Simulation summary

Q: What does DFT-PBEsol give for the band of the O-H stretch of OH bonded to Si (one mode per cell) at the reacting site after the step O-H* + O-Hf(NEtMe)3* → (O)2Hf(NEtMe)2* + HNEtMe (earlier: Hf(NEtMe)4 binds at O-H and loses NEtMe as HNEtMe) on a-SiO2 with 4.1 surface OH sites per nm² (computational cell 1.5 nm² in area) (remark: not checked against measurements; one small patch, and a learned potential made the glass; the product may have lower forms; rough, from few k-points)?
A: The in-plane IR intensity per cell (x + y) is 340 km/mol.

Q: What does DFT-PBEsol give for the band of the twist of SiH2 bonded to Cl and Ge (one mode per cell) at the reacting site after the step SiH2Cl2(g) → SiH2Cl* + Cl* (at neighbouring atoms of two dimers in one row (bare Ge and bare Ge)) on otherwise H-passivated Si(001)-(2×1) surface (computational cell 2.4 nm² in area) (remark: not checked against measurements; the product may have lower forms; rough, from few k-points)?
A: The in-plane IR intensity per cell (x + y) is 4.3 km/mol.